Calculated properties

Task: estimate the r²SCAN result for CrAl4 (space group Im-3m).
Answer: formation energy 0.06 eV atom⁻¹
Experimentally, CrAl4 (phase not stated) has a formation enthalpy of -16.4 kcal/mol (298 K).

Task: estimate the HSE06 result for IrSbSe4 (space group C2/m).
Answer: computed band-gap energy 0.34 eV

Task: estimate the r²SCAN result for Bi2Pt2O7 (space group Fd-3m).
Answer: net magnetic moment μ 0.00 μB/atom

Q: What does r²SCAN give for V2Cr2C3(101) (space group C2/m)?
A: The surface energy σ is 1.95 J m-2.